Formula	Space group	System	experimental value	Functional	Remark	Result
L21 InCo2Cr	-	-	saturation moment per atom 0.295 μB (L2_1, 5 K)	r2SCAN	-	net magnetic moment 0.93 μB/atom
tantalum niobium telluride Ta3Nb3Te2	R32	periodic 1/1 multilayer	-	r2SCAN	-	density of states within about 0.4 eV of the Fermi level 0.487 states/eV per atom
ytterbium nickel platinum arsenide YbNiPtAs2	P4/mmm	periodic 2/2 multilayer	-	HSEsol	-	density of states within about 0.4 eV of the Fermi level 0.384 states/eV per atom
SnBiTe3	P21/m	-	-	rev-vdW-DF2	-	formation energy -0.21 eV/atom
barium copper arsenide BaCuAs	Cmcm	-	-	r²SCAN-L	doubtful: it includes the strain energy of another functional's geometry	formation energy -0.85 eV/atom
tantalum titanium silicide TaTiSi4	F222	periodic 1/1 multilayer	-	optB86b-vdW	-	calculated band gap 0.00 eV
Pb2RuFeNb2Li2	P-4m2	periodic 1/1 multilayer	-	r2SCAN	doubtful	mean electron effective mass 0.46 m_e
iron gallium germanide Fe2GaGe	Fm-3m	-	-	LDA	-	density of states within about 0.4 eV of the Fermi level 1.015 states/eV per atom; largest spin moment on one atom 0.018 μB
sodium strontium antimonide NaSrSb	F-43m	-	-	PET-MAD-S 1.6 (machine-learned potential)	-	Poisson's ratio (Hill average) 0.265; longitudinal speed of sound in a polycrystal 3.614 km/s; transverse speed of sound in a polycrystal 2.043 km/s; elastic Debye temperature 203.4 K
Cd2TeSSe4	C2/m	periodic 2/2 multilayer	-	LDA	-	volume 23.1 Å³/atom
2H-Au	-	-	Au (Fm-3m): shear modulus 27 GPa (polycrystal, pure, annealed); Au (fcc, Fm-3m): Young's modulus 80 GPa (293 K)	SevenNet-l3i5 (machine-learned potential)	-	shear modulus (Hill average) 15.95 GPa; Young's modulus (Hill average) 46.04 GPa; elastic constant C11 177.2 GPa; elastic constant C12 135.2 GPa; elastic constant C13 123.3 GPa; elastic constant C33 135.5 GPa
cobalt zinc silicide Co2ZnSi	P4/mmm	-	-	PBEsol+DMFT	-	calculated band gap 0.00 eV
manganese iron lead germanide Mn4Fe2Pb3Ge3	Pmma	periodic 2/2 multilayer	-	PBEsol	-	volume 16.7 Å³/atom
LiLa2AuO2S2	P-4m2	-	-	r2SCAN	-	formation energy -2.46 eV/atom
Ru-Ir compound Ru3Ir	P6_3/mmc	-	-	rev-vdW-DF2	doubtful: it includes the strain energy of another functional's geometry	formation energy -0.05 eV/atom
A15 V3Sn	Pm-3n	-	formation enthalpy -66.9 kJ/mol, or -0.173 eV/atom (cubic, 298 K)	r²SCAN-L	doubtful: it includes the strain energy of another functional's geometry	formation energy -0.06 eV/atom